r2SCAN run on tetragonal Nb4SiZn in P4/mcc, (101) slab, 5.9 Å slab finished: density of states within about 0.2 eV of the Fermi level = 0.860 states/eV per atom
r2SCAN run on tetragonal AcNaPb2S4 in I4/mmm, substitutional Cd impurity at the Na site, 1 out of 4 finished: calculated widest gap near the Fermi level = 1.181 eV, calculated gap between filled and empty levels = 0.000 eV
PBE0 run on trigonal GaIn3P2Sb2 in P3m1, substitutional Sn impurity at the In site (next to 3 P and 1 Sb), 16.7% Sn-doped finished: calculated gap between filled and empty levels = 0.000 eV
HSE06 run on triclinic Ir2MnNi6 in P-1, (001) slab, 10.8 Å slab (remark: not the ground state) finished: calculated band gap = 0.00 eV